{"compound": "an O vacancy near the interface of orthorhombic Hf0.5Zr0.5O2(100) on amorphous SiO2", "system": "0.6 Å into the amorphous SiO2 from interface 1, at a site bonded to 1 Hf + 1 Si", "method": "TASK", "remark": "one site in one model; shallow levels aren't counted; includes a wider rearrangement of the stack", "preferred charge state with E_F at the top of the valence band of orthorhombic Hf0.5Zr0.5O2 [e]": 2, "favoured charge state with the Fermi level at the conduction band edge of orthorhombic Hf0.5Zr0.5O2 [e]": 0.00}